Computed values

According to r2SCAN+SOC, p-type conduction in As2 Ba4 S1 [I4̄2d] has a Seebeck coefficient at 300 K and a carrier concentration of 1e+18 cm⁻³ of 573 μV/K, a Seebeck coefficient at 300 K and a carrier concentration of 1e+19 cm⁻³ of 379 μV/K, a Seebeck coefficient at 300 K and a carrier concentration of 1e+20 cm⁻³ of 200 μV/K and a Seebeck coefficient at 300 K and a carrier concentration of 1e+21 cm⁻³ of 43 μV/K.